Relaxed structures from a DFT study of one impact of a neutral 50 eV Ar atom on Mo(110), with half a layer of O in threefold hollows (2×1); incident along the normal, aimed at a point 0.1 Å from the highest atom, on a line that passes 0.10 Å from O 1.1 Å above the top and 1.65 Å from Mo at the top

They can include metastable forms, forms that only their symmetry keeps from distorting, and reference structures, such as a clean host or a free molecule. Many lattices were held, and may come from another functional. Learned potentials proposed many of the starting structures, and made any amorphous part.

A slab after an impact (130 Mo and 13 O atoms), relaxed in r2SCAN with the first 26 atoms held:
143
Lattice="-9.076 10.2683 0 -6.3532 -12.8354 0 0 0 24" pbc="T T F"
Mo -9.076 -8.985 2
Mo -6.353 -8.985 2
Mo -9.984 -6.418 2
Mo -7.261 -6.418 2
Mo -4.538 -6.418 2
Mo -13.614 -3.851 2
Mo -10.891 -3.851 2
Mo -8.168 -3.851 2
Mo -5.446 -3.851 2
Mo -2.723 -3.851 2
Mo -14.522 -1.284 2
Mo -11.799 -1.284 2
Mo -9.076 -1.284 2
Mo -6.353 -1.284 2
Mo -3.63 -1.284 2
Mo -0.908 -1.284 2
Mo -12.706 1.284 2
Mo -9.984 1.284 2
Mo -7.261 1.283 2
Mo -4.538 1.283 2
Mo -1.815 1.283 2
Mo -10.891 3.851 2
Mo -8.168 3.851 2
Mo -5.446 3.851 2
Mo -9.076 6.418 2
Mo -6.353 6.418 2
Mo -7.279 -10.272 4.141
Mo -10.884 -7.701 4.124
Mo -8.173 -7.7 4.129
Mo -5.45 -7.705 4.126
Mo -11.788 -5.132 4.122
Mo -9.074 -5.13 4.123
Mo -6.361 -5.132 4.127
Mo -3.635 -5.133 4.117
Mo -15.419 -2.558 4.112
Mo -12.697 -2.56 4.118
Mo -9.98 -2.559 4.117
Mo -7.265 -2.565 4.13
Mo -4.551 -2.561 4.117
Mo -1.81 -2.578 4.106
Mo -13.62 0.002 4.129
Mo -10.901 0.007 4.111
Mo -8.171 -0.001 4.127
Mo -5.457 0.01 4.127
Mo -2.73 0.003 4.107
Mo -11.805 2.573 4.119
Mo -9.078 2.562 4.13
Mo -6.348 2.571 4.121
Mo -3.625 2.565 4.148
Mo -9.983 5.125 4.12
Mo -7.258 5.123 4.121
Mo -8.125 7.679 4.061
Mo -0.699 -1.399 6.202
Mo -3.714 -1.282 6.33
Mo -9.081 -8.985 6.385
Mo -6.377 -8.981 6.384
Mo -9.985 -6.419 6.381
Mo -7.271 -6.4 6.371
Mo -4.547 -6.42 6.373
Mo -5.45 -3.855 6.383
Mo -2.73 -3.858 6.358
Mo -13.587 -3.846 6.357
Mo -10.878 -3.844 6.373
Mo -8.188 -3.83 6.369
Mo -14.527 -1.264 6.378
Mo -11.795 -1.273 6.368
Mo -9.099 -1.259 6.368
Mo -6.367 -1.277 6.379
Mo -12.712 1.293 6.37
Mo -10.003 1.312 6.372
Mo -7.269 1.285 6.392
Mo -4.582 1.323 6.416
Mo -1.839 1.278 6.429
Mo -8.173 3.841 6.388
Mo -10.914 3.867 6.366
Mo -5.45 3.871 6.392
Mo -9.056 6.388 6.376
Mo -6.35 6.428 6.352
O -2.087 -0.729 7.407
Mo -5.471 -7.657 8.594
Mo -10.929 -7.649 8.627
Mo -11.817 -5.107 8.588
Mo -9.101 -5.105 8.645
Mo -6.384 -5.093 8.588
Mo -3.637 -5.097 8.64
Mo -12.737 -2.555 8.601
Mo -7.3 -2.53 8.6
Mo -1.865 -2.513 8.621
Mo -13.643 0.044 8.603
Mo -10.919 0.023 8.637
Mo -8.205 0.008 8.579
Mo -9.101 2.581 8.593
Mo -7.282 5.14 8.643
Mo -10 5.164 8.619
Mo -8.171 7.712 8.614
Mo -6.361 -12.762 8.702
Mo -7.307 -10.201 8.671
Mo -8.187 -7.654 8.666
Mo -9.994 -2.556 8.653
Mo -4.612 -2.538 8.68
Mo -5.497 0.042 8.711
Mo -11.82 2.598 8.652
Mo -6.395 2.589 8.662
Mo -3.682 2.642 8.696
Mo -2.894 0.217 8.93
Mo -13.628 -3.819 10.728
Mo -9.188 6.492 10.75
Mo -6.353 -9.003 10.827
Mo -10.138 -6.289 10.796
Mo -4.66 -6.33 10.775
Mo -10.994 -3.759 10.829
Mo -5.562 -3.716 10.774
Mo -14.494 -1.284 10.756
Mo -0.915 -1.277 10.778
Mo -11.895 -1.184 10.761
Mo -6.453 -1.16 10.846
Mo -9.976 1.236 10.85
Mo -7.417 1.343 10.801
Mo -12.803 1.403 10.801
Mo -10.873 3.792 10.844
Mo -5.422 3.936 10.822
Mo -6.414 6.505 10.85
Mo -9.202 -8.915 10.89
Mo -7.259 -6.443 10.855
Mo -8.142 -3.855 10.869
Mo -2.722 -3.893 10.853
Mo -9.077 -1.312 10.852
Mo -8.241 3.892 10.855
Mo -3.662 -1.244 11.018
Mo -4.678 1.423 11.022
Mo -2.008 1.399 11.006
O -6.683 -10.657 11.996
O -7.771 -8.061 12
O -3.227 -5.555 11.965
O -8.674 -5.489 11.975
O -4.111 -2.973 12.009
O -9.586 -2.921 12
O -10.493 -0.374 11.991
O -11.39 2.179 11.999
O -6.673 2.805 11.981
O -7.825 5.562 11.971
O -2.158 -0.361 12.086
O -5.128 -0.23 12.105
